GGA-PBEsol run on Zr2InN [P63/mmc], +1.6% biaxial strain in the (0001) plane, other dimensions held finished: density of states within about 0.2 eV of the Fermi level = 0.433 states/eV per atom, energy relative to the unstrained cell = 8.352 meV/atom, mean in-plane stress, positive in tension = 4.836 GPa
MS2 run on rutile VO2 [P4_2/mnm, tetragonal] finished: density of states within about 0.2 eV of the Fermi level = 0.361 states/eV per atom, spin polarisation near the Fermi level = 100 %, largest spin moment on one atom = 1.099 μB